DFT results

tetragonal iron nickel arsenide Fe2NiAs(100) slab [No. 139], film 7.0 angstroms in thickness by DFT (PBEsol) (remark: doubtful) -> spin polarization near E_F -22.03 %
orthorhombic Co-Ir-Al-Ga compound Co3IrAl2Ga2 [No. 47] by hybrid DFT (HSE06) -> spin polarization near E_F -22.55 %, highest spin magnetic moment among all atomic sites 1.381 Bohr magnetons
Ti2V2C3 [C2/m], (001) surface, 14.8 Å film by HSE12s -> spin polarization near E_F 38.18 %, highest spin magnetic moment among all atomic sites 1.269 Bohr magnetons
Co4Ga3Ge [P4/mmm], Ir substituting for Co (8-fold site), 1 in 16 by DFT (r2SCAN) (remark: doubtful: the average over energy may be far from the value at the Fermi level itself, and can even change the other way) -> spin polarization near E_F 21.66 %
Mo3VSe8 [Pmm2], neutral Se vacancy (site 2 of 4), 24-atom cell by DFT (r2SCAN) -> spin polarization near E_F -10.68 %, total spin moment m_s of the cell 1.714 Bohr magnetons, highest spin magnetic moment among all atomic sites 1.257 Bohr magnetons
tetragonal neodymium cobalt antimonide NdCoSb2(100) slab [No. 129], film 4.3 angstroms in thickness by DFT (PBEsol) (remark: doubtful: the cells may be in different spin or electronic states, so their differences needn't come from the stated change) -> spin polarization near E_F 79.47 %
Ni3Sn-type Ti3In, substitutional manganese impurity at the indium site, substituted fraction x = 1/6 by DFT (r2SCAN) -> spin polarization near E_F 7.38 %, total spin moment m_s of the cell 3.85 Bohr magnetons, highest spin magnetic moment among all atomic sites 3.855 Bohr magnetons
titanium cobalt silicide TiCo2Si, film, in (110) orientation,, approx. thickness 8 Å, Rh instead of the outermost Co by DFT (PBEsol) -> spin polarization near E_F 11.50 %
orthorhombic Cr-Au compound CrAu5 [No. 65], substitutional iron impurity at the chromium site, substituted fraction x = 1/4 by DFT-LDA (remark: doubtful) -> spin polarization near E_F 27.65 %
rhombohedral Co-Ag-Cu compound Co3AgCu3(11-20) slab [No. 160], film 6.4 angstroms in thickness by MS-PBEl (remark: doubtful) -> spin polarization near E_F -36.96 %
cubic Mn-Cu-Ga compound MnCu2Ga(110) slab [No. 225], film 4.1 angstroms in thickness by DFT (PBEsol) (remark: doubtful) -> spin polarization near E_F -16.36 %
trigonal Ni-Cu-Al compound NiCu5Al4 [No. 156], substitutional silicon impurity at the aluminum site (site 1 of 4), 6.25% Si-doped by DFT (r2SCAN) -> spin polarization near E_F -19.62 %, highest spin magnetic moment among all atomic sites 0.414 Bohr magnetons